Computed values

A neutral In vacancy (site 1 of 3) in In3AlP3As (space group Pm) (32-atom cell) was studied in PBE+D3(BJ) (remark: doubtful: the moment doesn't fit the electron count, so bands are partly filled on this k-mesh), where its net spin moment of the cell equals 1.35 μB and its largest spin moment on one atom equals 0.270 μB.